According to r2SCAN meta-GGA, GaAsO3 (R3m, No. 160) has a ρ of 5.136 g/cc, a mean distance to the closest neighbouring atom of 1.828 Å, a cell length a of 5.452 Å, a lattice constant c of 7.258 Å and a Ga-site bond length averaged over the 6 nearest neighbours of 2.028 Å.
According to r2SCAN meta-GGA, ordered Zr0.5Ti0.5O (P321, No. 150) has a ρ of 6.096 g/cc, a mean distance to the closest neighbouring atom of 2.100 Å, a cell length a of 5.147 Å, a lattice constant c of 6.094 Å, an average distance between Ti and its 3 nearest neighbours of 2.129 Å and an average distance between Zr and its 3 nearest neighbours of 2.159 Å.
According to r2SCAN meta-GGA, Ba2ZnSi (Amm2, No. 38) has a ρ of 4.514 g/cc, a mean distance to the closest neighbouring atom of 3.006 Å, a cell length a of 4.432 Å, a lattice constant b of 4.853 Å, a lattice constant c of 12.59 Å and a Zn-site bond length averaged over the 2 nearest neighbours of 2.576 Å.
According to r2SCAN meta-GGA, SrNiZn2 (R3m, No. 160) has a ρ of 5.516 g/cc, a mean distance to the closest neighbouring atom of 2.600 Å, a cell length a of 4.238 Å, a lattice constant c of 16.09 Å and a Zn-site bond length averaged over the 6 nearest neighbours of 2.501 Å.
According to DFT (PBEsol), PdRh3Co6 (Amm2) has a ρ of 10.74 g/cc, a mean distance to the closest neighbouring atom of 2.485 Å, a cell length a of 3.678 Å, a lattice constant b of 3.680 Å, a lattice constant c of 17.56 Å and an average distance between Rh and its 12 nearest neighbours of 2.628 Å.
According to r2SCAN meta-GGA, Tl2PtIBr5 (I4mm) has a ρ of 6.480 g/cc, a mean distance to the closest neighbouring atom of 2.749 Å, a cell length a of 7.365 Å, a lattice constant c of 10.68 Å and a mean distance between the I site and its first-shell neighbors of 2.639 Å.
According to DFT (PBEsol), LaRu2BGe2 (P4/mmm, No. 123) has a ρ of 8.593 g/cc, a mean distance to the closest neighbouring atom of 2.344 Å, a cell length a of 4.155 Å, a lattice constant c of 5.564 Å and a La-site bond length averaged over the 2 nearest neighbours of 2.782 Å.
According to r2SCAN meta-GGA, La3As2S (P-3m1) has a ρ of 5.839 g/cc, a mean distance to the closest neighbouring atom of 3.038 Å, a cell length a of 4.324 Å, a lattice constant c of 10.51 Å and a La-site bond length averaged over the 6 nearest neighbours of 3.050 Å.
In the lab, CdGa2Se4 (defect chalcopyrite, I-4) shows a density of 5.32 g/cm³. At the HSE06 hybrid DFT level, CdGa2Se4 (P-42m, No. 111) shows a ρ of 5.126 g/cc, a mean distance to the closest neighbouring atom of 2.467 Å, a cell length a of 5.516 Å, a lattice constant c of 6.046 Å and a Cd-site bond length averaged over the 4 nearest neighbours of 2.642 Å.
According to r2SCAN meta-GGA, BeCd5Te6 (R3, No. 146) has a ρ of 5.647 g/cc, a mean distance to the closest neighbouring atom of 2.678 Å, a cell length a of 7.819 Å, a lattice constant c of 22.27 Å and a Be-site bond length averaged over the 4 nearest neighbours of 2.503 Å.
According to DFT (PBEsol), ordered In0.5Ga0.5As0.5Sb0.5 (P21/m, No. 11) has a ρ of 6.679 g/cc, a mean distance to the closest neighbouring atom of 2.669 Å, a cell length a of 3.802 Å, a lattice constant b of 4.974 Å, a lattice constant c of 10.06 Å and a β (conventional cell) of 94.94 °.
According to r2SCAN meta-GGA, YAl2InO6 (R-3, No. 148) has a ρ of 4.849 g/cc, a mean distance to the closest neighbouring atom of 1.936 Å, a cell length a of 5.226 Å, a lattice constant c of 15.36 Å and an In-site bond length averaged over the 6 nearest neighbours of 2.179 Å.
At the r2SCAN meta-GGA level, Na3TaSeS3 (Cm, No. 8) shows a ρ of 3.039 g/cc, a mean distance to the closest neighbouring atom of 2.477 Å, a cell length a of 8.908 Å, a lattice constant b of 8.768 Å, a lattice constant c of 7.348 Å and a β (conventional cell) of 126.0 °.
At the r2SCAN meta-GGA level, HfAgZn2 (F-43m, No. 216) shows a ρ of 10.48 g/cc, a mean distance to the closest neighbouring atom of 2.779 Å, a cell length a of 6.418 Å and an Ag-site bond length averaged over the 8 nearest neighbours of 2.779 Å.
According to DFT (PBEsol), As2S2Se (Pnnm) has a ρ of 4.445 g/cc, a mean distance to the closest neighbouring atom of 2.407 Å, a cell length a of 5.152 Å, a lattice constant b of 11.52 Å, a lattice constant c of 3.687 Å and an As-site bond length averaged over the 6 nearest neighbours of 2.601 Å.
At the r2SCAN meta-GGA level, Mg2CdPd3Zn2 (Immm, No. 71) shows a ρ of 8.118 g/cc, a mean distance to the closest neighbouring atom of 2.689 Å, a cell length a of 3.623 Å, a lattice constant b of 4.132 Å, a lattice constant c of 16.70 Å and an average distance between Mg and its 12 nearest neighbours of 2.818 Å.
According to r2SCAN meta-GGA, ordered Mg0.2Cd0.8Se (I-4, No. 82) has a ρ of 5.098 g/cc, a mean distance to the closest neighbouring atom of 2.614 Å, a cell length a of 9.636 Å, a lattice constant c of 6.096 Å and a Se-site bond length averaged over the 4 nearest neighbours of 2.639 Å.
According to DFT (PBEsol), Pb2HgSeS2 (C2/c, No. 15) has a ρ of 8.307 g/cc, a mean distance to the closest neighbouring atom of 2.735 Å, a cell length a of 7.234 Å, a lattice constant c of 7.212 Å, a β (conventional cell) of 112.3 ° and a Hg-site bond length averaged over the 6 nearest neighbours of 2.860 Å.
At the r2SCAN meta-GGA level, ordered Lu2P0.5As0.5Bi (P2/m, No. 10) shows a ρ of 9.952 g/cc, a mean distance to the closest neighbouring atom of 2.884 Å, a cell length a of 7.149 Å, a lattice constant b of 4.130 Å, a lattice constant c of 7.315 Å and a β (conventional cell) of 109.0 °.
According to r2SCAN meta-GGA, ordered Cs0.5Rb0.5LiS (P4mm, No. 99) has a ρ of 3.292 g/cc, a mean distance to the closest neighbouring atom of 2.823 Å, a cell length a of 4.428 Å, a lattice constant c of 7.625 Å and a Li-site bond length averaged over the 4 nearest neighbours of 2.549 Å.
According to r2SCAN meta-GGA, Na2BaSnBr6 (R3, No. 146) has a ρ of 3.771 g/cc, a mean distance to the closest neighbouring atom of 2.951 Å, a cell length a of 7.690 Å, a lattice constant c of 20.16 Å and a Ba-site bond length averaged over the 6 nearest neighbours of 3.239 Å.